First-principles data

HSE12 gives a Zr<sub>4</sub>RhGa(100) slab in I422, tetragonal (6.6-Å-thick slab) (remark: doubtful: it includes the strain energy of another functional's geometry) a surface energy per unit area of 1.86 J/m². HSE06 predicts that the (0001) surface of NiGeO3 in R-3 (9.1 Å film) has a surface energy per unit area of 0.83 J/m². SCAN+rVV10 gives a HfZr<sub>2</sub>Ti<sub>2</sub>N<sub>5</sub>(001) slab in Immm, orthorhombic (15.6-Å-thick slab) (remark: doubtful: it includes the strain energy of another functional's geometry) a surface energy per unit area of 3.01 J/m². EAM (force field) gives a Ta<sub>5</sub>Mo(010) slab in Cmmm, orthorhombic (13.8-Å-thick slab) a surface energy per unit area of 2.06 J/m². r2SCAN predicts that a Ni<sub>3</sub>Cu<sub>2</sub>Al<sub>5</sub>(100) slab in Cmmm, orthorhombic (8.1-Å-thick slab) has a surface energy per unit area of 1.53 J/m². r2SCAN+rVV10 predicts that a MgCuP(10-10) slab in P-62m, hexagonal (10.9-Å-thick slab) has a surface energy per unit area of 1.30 J/m². HISS predicts that an InGa<sub>3</sub>(100) slab in I4/mmm, tetragonal (8.1-Å-thick slab) (remark: doubtful: it includes the strain energy of another functional's geometry) has a surface energy per unit area of 0.54 J/m². PBEsol predicts that a RbCl<sub>2</sub>F(010) slab in Cm, monoclinic (6.9-Å-thick slab) has a surface energy per unit area of 0.12 J/m². MACE-MPA-0 (machine-learned potential) predicts that the (110) surface of MgZrZn2 in P4/mmm (4.4 Å film) has a surface energy per unit area of 1.07 J/m². mBEEF gives the (010) surface of CdZn3Se2Te2 in Cm (10.5 Å film) (remark: doubtful: it includes the strain energy of another functional's geometry) a surface energy per unit area of 0.23 J/m². r2SCAN predicts that the (100) surface of La6AgGa in I4/mmm (5.3 Å film) has a surface energy per unit area of 0.71 J/m². HSE06 predicts that an AgGa<sub>2</sub>Al<sub>3</sub>(010) slab in C2/m, monoclinic (4.3-Å-thick slab) (remark: doubtful: it includes the strain energy of another functional's geometry) has a surface energy per unit area of 0.79 J/m². PET-OMAD-S (machine-learned potential) predicts that the (010) surface of CdGa4Bi4S in R3m (6.6 Å film) has a surface energy per unit area of 0.34 J/m². PET-OMAD-S (machine-learned potential) gives a Zr<sub>5</sub>Rh<sub>4</sub>Cu(110) slab in P4/mmm, tetragonal (4.6-Å-thick slab) a surface energy per unit area of 1.41 J/m². WC predicts that an YAsSe(010) slab in Pnma, orthorhombic (9.6-Å-thick slab) (remark: doubtful: it includes the strain energy of another functional's geometry) has a surface energy per unit area of 1.28 J/m². optPBE-vdW predicts that an OsBiSe(001) slab in P2<sub>1</sub>/c, monoclinic (12.0-Å-thick slab) (remark: doubtful: it includes the strain energy of another functional's geometry) has a surface energy per unit area of 1.13 J/m². LAK predicts that a CoPTe(010) slab in Pca2<sub>1</sub>, orthorhombic (17.4-Å-thick slab) (remark: doubtful: it includes the strain energy of another functional's geometry) has a surface energy per unit area of 0.39 J/m². SevenNet-0+D3(BJ) (machine-learned potential) gives a MgHgS<sub>2</sub>(010) slab in Pmc2<sub>1</sub>, orthorhombic (7.0-Å-thick slab) a surface energy per unit area of 0.33 J/m². r2SCAN+SOC gives a MgZnIn(11-20) slab in P-6m2, hexagonal (6.9-Å-thick slab) a surface energy per unit area of 0.66 J/m². PBEsol gives a Sc<sub>3</sub>NiAu<sub>2</sub>(10-10) slab in P-3m1, trigonal (12.1-Å-thick slab) a surface energy per unit area of 1.43 J/m². HSE06 predicts that the (010) surface of ZrTiNbN3 in C2/c (4.7 Å film) (remark: doubtful: it includes the strain energy of another functional's geometry) has a surface energy per unit area of 2.58 J/m². MEAM (force field) gives the (100) surface of Mn2CoNi in I-4m2 (3.5 Å film) a surface energy per unit area of 1.78 J/m². PET-OMat-S (machine-learned potential) predicts that the (110) surface of Sc4TiIn5 in P4/mmm (6.6 Å film) has a surface energy per unit area of 0.95 J/m². HISS predicts that a Hf<sub>3</sub>ZrCo<sub>2</sub>(110) slab in Pmc2<sub>1</sub>, orthorhombic (3.8-Å-thick slab) (remark: doubtful: it includes the strain energy of another functional's geometry) has a surface energy per unit area of 2.35 J/m².